{"formula": "LiFeSn2O6", "sg": "R3", "xc": "Hartree-Fock", "remark": "not the ground state", "mean atomic volume [Å3/atom]": 11.1}
{"formula": "VTi2Se6", "sg": "No. 148", "case": "using the SnTi2Se6 cell parameters", "xc": "r2SCAN+D3(BJ)", "net magnetization [μB per atom]": 0.14}
{"formula": "GaAl2BN4", "sg": "No. 82", "case": "at a pressure of 3 GPa", "xc": "HSE06+BSE", "index of refraction n at a wavelength of 589 nm accounting for electron-hole attraction": 2.264}
{"formula": "Pb4GeTe5", "sg": "Immm", "xc": "PET-OMat-S (machine-learned potential)", "remark": "without LO-TO splitting", "ω_max(Γ) [cm⁻¹]": 121}
{"formula": "CdHg3Zn2Te6", "sg": "No. 156", "xc": "r2SCAN", "ΔH_f [eV per atom]": -0.36}
{"formula": "SrCa2F6", "sg": "No. 162", "xc": "HSE06", "frequency of the lowest Γ-point optical mode (negative values denote imaginary frequencies) [cm⁻¹]": 86.38}
{"formula": "SrPd2Al3", "sg": "No. 191", "xc": "PBEsol", "B_0 [GPa]": 96}
{"formula": "In2Ga4Te3SSe2", "sg": "Cm", "xc": "MACE-MPA-0+D3(BJ) (machine-learned potential)", "Hill shear modulus [GPa]": 9.95, "Hill Young's modulus E_H [GPa]": 25.72, "frequency of the highest optical mode at Γ in the computed cell [cm⁻¹]": 268.1, "ΔH_mix relative to InGa2Te2Se (Cm) and InGa2S2Se (Cm) [meV/atom]": 19.73, "Poisson's ratio (Voigt–Reuss–Hill average)": 0.292}